With DD-PBE0 on HSE06 geometries, we obtain for the (Ni_i + Al_Si) complex in Si (charge 0, spin 1/2, about Cs symmetry, nucleus: Si with 1 Ni at 2.31 Å, 3 Si at 2.34 to 2.37 Å and 1 Al at 2.56 Å, 2.31 Å from the atom with the most spin, mean of 2 alike) (remark: the isotropic part lacks core polarization) an isotropic ²⁹Si hyperfine coupling a of -5.37 MHz and an axial ²⁹Si hyperfine coupling b (A∥ = a + 2b) of -11.5 MHz.